Formula & Space group & Case & Method & Result \\
\hline
MgPd2Ga & Fm-3m & (110) surface, 8.7 Å film & hybrid DFT (HSE06) & E$_{vac}$ − E$_{F}$ 4.45 eV \\
Ga$_{3}$AlN$_{2}$As$_{2}$ & P3m1, trigonal & tellurium incorporated on the arsenic sublattice (TeAs) (next to 4 Ga), doped with 25% tellurium & DFT (PBEsol) & average nearest-neighbor distance at the 4-coordinate dopant site 3.211 angstrom; ΔV/V (per-atom volumes) 3.448 % \\